formula & symmetry & case & method & median free path (heat carriers) [nm] & median speed (heat carriers) [km/s] & median lifetime (heat carriers) [ps] \\
\hline
WTbB4 & Pbam, No. 55 & evaluated at temperature T = 600 K & DFT (r2SCAN) & 86 & 3.9 & 22 \\
Ga4Sb3As & I-42m, No. 121 & evaluated at temperature T = 600 K & r²SCAN+rVV10 & 110 & 2.3 & 48 \\